Simulation summary

formula	space group	theory	result
LiGdMo2O8	I-4	r²SCAN	formation energy per atom -2.59 eV/atom
AlZr6N4	P63/mmc	r²SCAN	bulk modulus 185 GPa